DFT results

r2SCAN meta-GGA run on orthorhombic Mg3Zn2Se2Te3 [Imm2] (remark: doubtful) finished: hole mass (harmonic mean over directions) = 0.436 m_e
WC run on tetragonal NaLi3Se2 [P-4m2] finished: hole mass (harmonic mean over directions) = 0.664 m_e
HLE17 run on BaSnTe2 [R-3m] (remark: doubtful) finished: hole mass (harmonic mean over directions) = 0.434 m_e
GGA-PBEsol run on orthorhombic Al5P2As2Sb [Imm2] finished: hole mass (harmonic mean over directions) = 0.329 m_e, shear modulus (Hill average) = 39.20 GPa, Young's modulus (Hill average) = 99.67 GPa, Poisson's ratio (Hill average) = 0.271, Vickers hardness (empirical estimate) = 5.919 GPa